| Formula | Space group | System | Functional | Remark | Result |
|---|---|---|---|---|---|
| In4Sb2AsP | P-42m, #111 | - | PET-OMAD-S (machine-learned potential) | - | ΔEf -0.11 eV per atom |
| VGeSi (1 1 0) surface | F222, #22 | 6.1 Å film | r2SCAN meta-GGA | doubtful: it includes the strain energy of another functional's geometry | surface energy σ 1.51 J m-2 |
| CaBeZnGe2 (1 0 0) surface | P4/nmm, #129 | 4.0 Å film | DFT (PBE) | - | workfunction 3.87 eV |
| ordered InP0.4As0.6 | Cm, #8 | neutral missing arsenic atom (site 2 of 3), 30-atom cell | SCAN | doubtful: the moment doesn't fit the electron count, so bands are partly filled on this k-mesh | net spin magnetic moment per cell 0.875 Bohr magnetons; largest local magnetic moment (spin contribution) 0.086 Bohr magnetons |
| Ga2AlN3 | P3m1 | (11-20) surface, 9.5 Å film | DFT (PBE) | - | ionisation energy 5.69 eV |
| Co2HfSi2 | I4/mmm, #139 | - | DFT (PBE) | - | lattice parameter along the a axis 3.735 Å; unit-cell edge length c 9.639 Å; mass per unit volume 8.706 g/cm3; average nearest-neighbour interatomic distance 2.373 Å; closest atom–atom distance 2.244 Å |
| CdMgSTe (11-20) surface | P3m1, #156 | 6.5 Å film | HSE06@PBE | - | theoretical smallest direct gap 2.881 eV |
| Zr3Ge3N8 | R3, #146 | substitutional antimony impurity at the zirconium site, 1 in 6 | DFT (PBEsol) | - | ΔE_sub 5.25 eV |
| Ag (silver) | - | (111) surface slab, about 12 Å thick, with Cu for the outermost Ag | revPBE | doubtful | workfunction 4.23 eV |
| SnPt3S2Se6 | P3m1, #156 | neutral missing platinum atom (site 1 of 3), 36-atom cell | r2SCAN+D3(BJ) | doubtful | density of electronic states g(E) within roughly 0.4 eV on either side of the Fermi level 0.301 states/eV per atom |
| ordered Sc0.5In0.5N | P2/m, #10 | substitutional oxygen impurity at the nitrogen site (site 3 of 4), 1 in 12 | r2SCAN meta-GGA | - | ΔE_sub -1.91 eV |
| Cu4Zn2HfTiSe8 | C2, #5 | - | DFT (PBE) | doubtful | hole effective mass mh* harmonically averaged over directions 0.716 m_0 |